(110) surface of germanium with every outermost atom terminated by a single hydrogen atom, etch step (*Ge)(*GeH)GeF2 + HCl(g) → (*GeH)GeClF2 + *GeH (HCl breaking the Ge-Ge back bond; once the site has reacted with 1 HF), supercell cross-section 1.36 nm²
functional: HSE06-D3(BJ)//r²SCAN+rVV10
remark: not checked against measurements
adsorption energy before reaction (negative if bound): -0.30 eV
reaction energy (from the separated reactants to the product): -0.66 eV

fluorinated α-Al2O3(0001), with 10.2 F per nm², ligand transfer F* + Al(CH3)3 → CH3* + AlF(CH3)2, which hands CH3 to a top Al atom (originally bonded to 2 O and 2 F; already with 2 CH3 in place of as many F), 1.37 nm² cell
functional: HSE06-D3(BJ)//r²SCAN+rVV10
remark: not checked against measurements; the starting surface has a lower form
adsorption energy before reaction (negative if bound): -1.15 eV
reaction energy (from the separated reactants to the adsorbed products, before desorption): 0.59 eV

otherwise bare GaN(101̄0), reaction NH3(g) + CH3* → NH2* + CH4(g) (exchange with a surface group; the molecule's H atom bonds to the surface group's C atom, and the rest of the molecule stays on the surface) at a surface B atom next to N, neighbouring N site occupied by H, cell area 1.32 nm²
functional: r²SCAN+rVV10
remark: not checked against measurements
adsorption energy before reaction (negative if bound): -1.68 eV
reaction energy (from the separated reactants to the separated products): -0.72 eV
reaction energy (from the separated reactants to the adsorbed products, before desorption): -1.01 eV
desorption energy of the gaseous product: 0.30 eV

α-quartz SiO2(10-10) with 7.6 vicinal silanols per nm², etch step (*O)3SiF + HCl(g) → (*O)2SiClF + *OH (HCl breaking the Si-O back bond), 1.31 nm² cell
functional: RPBE//r²SCAN+rVV10
remark: not checked against measurements
adsorption energy before reaction (negative if bound): -0.10 eV
reaction energy (from the separated reactants to the product): 0.58 eV

(2×1) Si(100) with one fluorine atom chemisorbed on each atom of the surface dimers, etch step (*Si)2SiF2 + Br2(g) → (*Si)SiBrF2 + *SiBr (Br2 breaking the Si-Si back bond; once the site has reacted with 1 F2), supercell cross-section 1.18 nm²
functional: HSE06-D3(BJ)//r²SCAN+rVV10
remark: not checked against measurements
adsorption energy before reaction (negative if bound): -0.28 eV
reaction energy (from the separated reactants to the product): -1.45 eV
reaction energy (from the separated reactants to the product, at the best site found): -1.50 eV

bare Cu2O(111), reaction WF6 → WF5* + F* (dissociative adsorption), 1.24 nm² cell
functional: rev-vdW-DF2//r²SCAN+rVV10
remark: not checked against measurements; includes a rearrangement of the surface; other bonds change too
adsorption energy before reaction (negative if bound): -1.04 eV

clean GaAs(111)B-2×2, reaction CBr4(g) → CBr3* + Br* (dissociative adsorption) at two atoms of one trimer (bare As and bare As), 1.66 nm² cell
functional: rev-vdW-DF2//r²SCAN+rVV10
remark: not checked against measurements
adsorption energy before reaction (negative if bound): -0.52 eV
reaction energy (from the separated reactants to the product): -0.86 eV

bare Ag(111) facet, reaction W(CO)6 → W(CO)5* + CO* (dissociative adsorption), periodic surface cell, 1.15 nm²
functional: r²SCAN+rVV10
remark: not checked against measurements
adsorption energy before reaction (negative if bound): -0.46 eV
reaction energy (from the separated reactants to the product): -0.61 eV
reaction energy (from the separated reactants to the product, at the best site found): -0.72 eV

clean AlN(10-10), reaction SiH2Cl2(g) → SiH2Cl* + Cl* (dissociative adsorption; SiH2Cl goes to the N atom and Cl to the Al atom) at two bonded surface atoms (bare Al and bare N), 1.23 nm² cell
functional: RPBE//r²SCAN+rVV10
remark: not checked against measurements
adsorption energy before reaction (negative if bound): -2.67 eV

adsorbate-free Si₀.₅Ge₀.₅(100)-p(2×2) (buckled dimers), etch step SOCl2(g) → Cl (on 1 Si) + SOCl (on 1 Ge) (SOCl2 breaking its S-Cl bond), supercell cross-section 1.22 nm²
functional: rev-vdW-DF2//r²SCAN+rVV10
remark: not checked against measurements; one random arrangement of the alloy
adsorption energy before reaction (negative if bound): -1.00 eV
reaction energy (from the separated reactants to the product): -2.80 eV

OH-covered a-Ta₂O₅ with 4.7 OH nm⁻², reaction O-H* + Ta(NtBu)(NEt2)3 → O-Ta(NtBu)(NEt2)2* + HNEt2 (first ligand exchange), periodic surface cell, 1.27 nm²
functional: ωB97M-V//r²SCAN+rVV10
remark: not checked against measurements; one patch of a glass that a learned potential made
adsorption energy before reaction (negative if bound): -1.70 eV
reaction energy (from the separated reactants to the separated products): -1.91 eV
reaction energy (from the separated reactants to the separated products, at the best site found): -2.24 eV
reaction energy (from the separated reactants to the adsorbed products, before desorption): -2.80 eV
desorption energy of the gaseous product: 0.89 eV

(0001) surface of InN, hydrogen-terminated away from the reaction site, reaction H2O(g) + Cl* → OH* + HCl(g) (exchange with a surface group; the molecule's H atom bonds to the surface group's Cl atom, and the rest of the molecule stays on the surface) at a surface In atom, fractional H surface coverage 0.75, In-H at a neighbouring site, slab supercell with 1.30 nm² surface area per side
functional: RPBE//r²SCAN+rVV10
remark: not checked against measurements
adsorption energy before reaction (negative if bound): -0.76 eV
reaction energy (from the separated reactants to the separated products): 0.74 eV

H/diamond(110), reaction NH2(g) + H* → NH3(g) (abstraction by a radical) at a surface C atom, periodic surface cell, 1.07 nm²
functional: HSE06-D3(BJ)//r²SCAN+rVV10 with a CCSD(T) cluster correction
remark: not checked against measurements
adsorption energy before reaction (negative if bound): -0.13 eV
reaction energy (from the separated reactants to the separated products): -0.48 eV
reaction energy (from the separated reactants to the adsorbed products, before desorption): -0.69 eV
desorption energy of the gaseous product: 0.21 eV

monoclinic ZrO₂(1̄11), hydroxylated with 2.3 nm⁻² terminal OH, 2.3 nm⁻² bridging OH and 2.3 nm⁻² H₂O, reaction O-H* + ZnEt2 → O-ZnEt* + C2H6 (first ligand exchange), periodic surface cell, 1.33 nm²
functional: rev-vdW-DF2//r²SCAN+rVV10
remark: not checked against measurements
adsorption energy before reaction (negative if bound): -0.57 eV
reaction energy (from the separated reactants to the separated products, at the best site found): -1.56 eV

uncovered Ru(101̄0) surface, etch step HF(g) → F (on 1 Ru) + H (on 3 Ru) (HF breaking its H-F bond), 0.92 nm^2 surface supercell
functional: r²SCAN+rVV10
remark: not checked against measurements; its electronic state is in doubt; r2SCAN+rVV10's magnetism here may be an artefact
adsorption energy before reaction (negative if bound): -0.53 eV
reaction energy (from the separated reactants to the product): -1.20 eV

β-Si₃N₄(0001) with surface group densities of 6.0 nm⁻² for NH₂ and 6.0 nm⁻² for NH, etch step (*N)2(*NH)Si(OH) + HCl(g) → (*N)2SiCl(OH)···*NH2 (HCl adding across the Si-N back bond (to *NH)), supercell cross-section 1.50 nm²
functional: r²SCAN+rVV10
remark: not checked against measurements; a proton is already shared or passed in the adsorbed state
adsorption energy before reaction (negative if bound): -1.02 eV

GaP (110) surface, no adsorbates, etch step *GaF + HF(g) → *GaF-F + H (on 1 P) (HF splitting its H-F bond; once the site has reacted with 1 HF), 1.25 nm^2 surface supercell
functional: r²SCAN+rVV10
remark: not checked against measurements
adsorption energy before reaction (negative if bound): -1.07 eV

(0001) surface of LaF₃, ligand transfer F* + BBr3 → Br* + BFBr2, which hands Br to a top La atom (originally bonded to 9 F), 1.33 nm^2 surface supercell
functional: RPBE//r²SCAN+rVV10
remark: not checked against measurements
adsorption energy before reaction (negative if bound): -0.08 eV
reaction energy (from the separated reactants to the separated products): -0.58 eV
reaction energy (from the separated reactants to the adsorbed products, before desorption): -0.69 eV
desorption energy of the gaseous product: 0.11 eV

hydroxylated monoclinic HfO2(-111), with 2.3 terminal OH and 2.3 bridging OH per nm², reaction O-H* + VOCl3 → O-VOCl2* + HCl (first ligand exchange), 1.31 nm² cell
functional: RPBE//r²SCAN+rVV10
remark: not checked against measurements
adsorption energy before reaction (negative if bound): -0.01 eV
reaction energy (from the separated reactants to the separated products): 0.36 eV
reaction energy (from the separated reactants to the separated products, at the best site found): -0.50 eV

bare Ir(111) facet, reaction O2 → O* + O* (dissociative adsorption), periodic surface cell, 1.02 nm²
functional: rev-vdW-DF2//r²SCAN+rVV10
remark: not checked against measurements
adsorption energy before reaction (negative if bound): -1.43 eV
reaction energy (from the separated reactants to the product, at the best site found): -3.62 eV

amorphous Si2N2O with 1.7 NH2, 3.4 OH and 3.4 NH per nm², etch step (*N)(*O)2Si(NH2) + HCl(g) → (*N)(*O)SiCl(NH2) + *OH (HCl breaking the Si-O back bond), at the Si that starts bonded to O at 1.63, O at 1.64, N at 1.71 and N at 1.72 Å, whose 1.63 Å bond breaks, 1.18 nm² cell
functional: r²SCAN+rVV10
remark: not checked against measurements; a proton is already shared or passed in the adsorbed state; one patch of a glass that a learned potential made; one site of one small amorphous model; the surface is metastable, as it has a lower form
adsorption energy before reaction (negative if bound): -0.85 eV

α-AlF₃(011̄2) + 1 AlF₃, ligand transfer F* + Zn(CH3)2 → CH3* + ZnF(CH3), which hands CH3 to the added Al atom (originally bonded to 5 F), 1.92 nm^2 surface supercell
functional: HSE06-D3(BJ)//r²SCAN+rVV10
remark: not checked against measurements
adsorption energy before reaction (negative if bound): -0.92 eV
reaction energy (from the separated reactants to the separated products): 0.64 eV
reaction energy (from the separated reactants to the adsorbed products, before desorption): -0.83 eV
desorption energy of the gaseous product: 1.46 eV

fluorinated wurtzite ZnO(101̄0) with 11.9 F/nm², ligand transfer F* + SiH2Cl2 → Cl* + SiH2FCl, which hands Cl to a top Zn atom (originally bonded to 4 F and 1 O), 1.34 nm^2 surface supercell
functional: HSE06-D3(BJ)//r²SCAN+rVV10
remark: not checked against measurements; the surface is metastable, as it has a lower form
adsorption energy before reaction (negative if bound): -0.54 eV
reaction energy (from the separated reactants to the separated products): -1.01 eV
reaction energy (from the separated reactants to the adsorbed products, before desorption): -1.56 eV
desorption energy of the gaseous product: 0.55 eV

otherwise H-covered Ge(001)-2×1, reaction BCl3(g) → BCl2* + Cl* (dissociative adsorption; BCl2 goes to the Ge atom and Cl to the Sn atom) at the two atoms of one dimer (bare Ge and bare Sn), 2.56 nm² cell
functional: rev-vdW-DF2//r²SCAN+rVV10
remark: not checked against measurements
adsorption energy before reaction (negative if bound): -0.52 eV
reaction energy (from the separated reactants to the product): -1.08 eV